Simulation summary

Calculations on the sodium magnesium fluoride Na2Mg3F8 (C2/m) with the Bethe-Salpeter equation for an X-ray absorption spectrum (on r²SCAN's bands) (remark: at one of F's 3 sites) yield a Bethe–Salpeter F 1s photoabsorption cross section at the lowest-energy peak of 1.36 Mb.
Calculations on YTi2Fe9 intermetallic (R-3m) with r²SCAN+DMFT at 600 K with a fixed double counting, paramagnetic, with an assumed rate for phonons yield an electrical resistivity at 600 K from dynamical mean-field theory of 96 μΩ·cm.
Calculations on the potassium tin selenide KSn4Se8 (R-3m) with r²SCAN+rVV10 yield a ΔE_f of -0.56 eV per atom.
Calculations on the (010) surface of Y3Rh (Pnma) with r2SCAN meta-GGA yield a surface energy σ of 1.04 J m⁻².
With r²SCAN+DMFT at 600 K with a fixed double counting, we obtain for Fe4Ni3 intermetallic (P-1) a change in resistivity ρ on lowering the assumed scattering rate from Γ to Γ/10 of 6 %, a S²σ (paramagnetic, DMFT, T = 600 K) of 0.0 μW/(cm K²) and an electronic thermal conductivity κ_e in the paramagnetic state at 600 K from DMFT of 18.4 W m-1 K-1.
Calculations on PdSrTeO6 (P312) with r²SCAN+rVV10 yield a mean atomic volume of 13.9 Å³/atom.
Calculations on the (110) surface of Ca2InSbN4 (Pmn21) with r2SCAN meta-GGA yield a surface energy σ of 0.93 J m⁻².
With PBEsol, with the gap widened to HSE06's, we obtain for calcite-type indium(III) borate (R-3c) an electronic dielectric constant with a scissor shift to the HSE06 band gap of 3.3 and an ε_static (E_g widened to the HSE06 value) of 9.9.
Calculations on KZn(CO3)F (P-6c2) with at 0 K, r²SCAN+rVV10 yield a maximum r_ij^S of 0.98 pm/V, a largest product of refractive index cubed and clamped Pockels coefficient of 4.1 pm/V and a constant-strain n³r normalised by the permittivity along the field for the most favourable direction of 0.66 pm/V.
With HSE06 hybrid DFT, we obtain for Na2SO3 (P-3) a ΔE_f of -1.71 eV per atom. Experimentally, it has a formation enthalpy of -263.1 kcal/mol (298 K).
Calculations on a (11-28)-oriented surface of Ca3SbBO3 (P63/mmc) with r²SCAN+rVV10 yield a surface energy σ of 1.04 J m⁻².
Calculations on the silver beryllium tin selenide Ag2BeSnSe4 (I-4) with r²SCAN+rVV10 yield a modulus of rigidity (G) of 16 GPa and a tensile modulus of 43 GPa.